With LDA, we obtain for B4N3As [P3m1] (remark: doubtful: it includes the strain energy of another functional's geometry) a formation energy per atom of -0.63 eV per atom.
With r2SCAN, we obtain for InGa5N6 [Cm] (with the lattice vectors of InAl5N6) an average electron effective mass of 0.19 mₑ.
With PBE, we obtain for KCo2Cd6In3 [P6/mmm] a maximum site-projected spin moment of 0.710 μB.
Calculations on Zn4SeTe3 [R3m] (+1.5% uniaxial strain along [0001], other dimensions held) with PBE yield a strain-induced change in total energy of 1.540 meV atom⁻¹ and an axial stress under uniaxial loading (tensile positive) of 1.292 GPa.
Calculations on BaPbSn2O6 [P4/mmm] with LDA yield a ρ_calc of 8.345 g/cc, a nearest-neighbor distance averaged over all atoms of 2.198 Å, a lattice parameter along the a axis of 4.072 Å, a c-axis lattice parameter of 8.135 Å and an average distance from the Sn site to its 6 nearest neighbors of 2.035 Å.
Calculations on Sn2AsBr [Amm2] (pressure: 1 GPa) with r2SCAN+rVV10 yield a V/N of 26.5 Å³/atom.
Calculations on YGa2N3 [P2_1/m] with PBE yield a directional harmonic mean hole mass ⟨1/mh*⟩⁻¹ of 0.863 mₑ.
With PBEsol, we obtain for Al4PAs2Sb [Pmm2] (+1.6% uniaxial strain parallel to [100]) a V/N of 23.9 Å³/atom.
Calculations on Sn6SiO8 [P6_3mc] ((0001) biaxial strain, ε = -0.8%) with PBEsol yield a strain-induced change in total energy of 0.828 meV atom⁻¹ and an average of the two in-plane principal stresses (tension taken as positive) of -0.716 GPa.
With PBE+D3(BJ), we obtain for Bi2Te2Se [R3m] (+0.8% uniaxial strain parallel to [1-100]) an average electron effective mass of 0.10 mₑ.
With vdW-DF2, we obtain for CaHfPd10 [P6/mmm] (remark: doubtful: it includes the strain energy of another functional's geometry) a formation energy per atom of -0.17 eV per atom.
With r2SCAN, we obtain for Ga5P4As [R3m] an average electron effective mass of 0.31 mₑ.